Computed values

Within ωB97X-D3(BJ), gaseous Pt(CO)3(PH3)⁻ (doublet, in loosely held pieces, anion of: tricarbonyl(phosphine)platinum) is found to have a minimum interatomic separation between Pt and C of 1.908 Å and a d(Pt–P) of 4.243 Å.
Within PBE0-D3(BJ), gaseous Pt(C5Me5)Me3 is found to have a shortest Pt–C bond distance between the central atom and a ligand of 2.054 Å, a largest Pt-C separation between central Pt and a ligand C of 2.294 Å, an intrinsic atomic orbital (IAO) charge of the central Pt atom of 1.03 e and a central-atom Pt charge from Bader charge analysis of 0.53 e.
gaseous Pt(allyl)2 (name: bis(allyl)platinum) was studied in ωB97X-D3(BJ), where its shortest distance from the central platinum atom to a ligand carbon atom equals 2.114 Å, its max. central atom-ligand distance d(Pt-C) equals 2.156 Å and its allyl-Pt-allyl angle equals 178 degrees.
Within ωB97X-D3(BJ), gaseous Pt(CO)2(SMe2)⁺ (doublet, cation of: dicarbonyl(dimethyl sulfide)platinum) is found to have a shortest distance from the central platinum atom to a ligand carbon atom of 1.955 Å, a max. central atom-ligand distance d(Pt-C) of 1.980 Å, a d(Pt–S) of 2.381 Å, a C–Pt–C angle of 166 degrees, a smallest C–Pt–S valence angle of 95 degrees and a largest angle subtended at Pt by C and S of 99 degrees.